- ScPd$_5$Ag$_2$, (100) film, about 8 Å thick ({110} on the underlying tetragonal axes): HSE12 density of states within about 0.2 eV of the Fermi level 0.226 states/eV per atom
- Pd2AuSi4 in R-3m, Al substituting for Si (7-fold site), 1 in 28: HSE06 density of states within about 0.4 eV of the Fermi level 0.264 states/eV per atom
- La$_5$GeSe$_4$ in I4/m, no. 87, neutral H interstitial, 30-atom cell, from the pure elements: r2SCAN-L (remark: doubtful: it includes the strain energy of another functional's geometry) defect formation energy -0.07 eV
- Ir$_2$Sn$_3$ in C2/c, no. 15, (110) facet, 10.3 Å film: r2SCAN+SOC density of states within about 0.2 eV of the Fermi level 0.446 states/eV per atom